compound; space group; system; observed; theory; remark; result
ordered Al0.5In0.5P; #123; -; -; rVV10; doubtful; average band velocity magnitude at EF 5.440 10⁵ m/s
NbW2C2N; #156; -; -; WC; -; DOS within ~0.2 eV of EF 0.210 states/eV per atom
B2 RuAl; Pm-3m; -; bulk modulus = 208 GPa; DFT-PBE; -; incompressibility 204 GPa
ZnC2Se2; #7; +2.4% biaxial strain in the (010) plane; -; DFT-PBEsol; -; average volume per atom 16 Å^3/atom
FeCoNi2B2; Fmm2; +0.75% shear strain between [100] and [010]; -; SevenNet-l3i5 (machine-learned potential); -; "energy difference ΔE with respect to the unstrained lattice 0.147 meV/atom; shear stress τ 0.724 GPa"
ZrTiSiGe; Pm; -0.8% uniaxial strain along [010]; -; DFT-PBE; -; DOS within ~0.4 eV of EF 0.404 states/eV per atom
Na6S5O; #157; +3.6% biaxial strain in the (0001) plane; -; DFT-PBEsol; doubtful; directionally averaged hole effective mass (harmonic mean) 2.293 m_0
Ba2SbI; P3m1; -; -; DFT-PBEsol; -; electron effective mass m* 0.71 m_0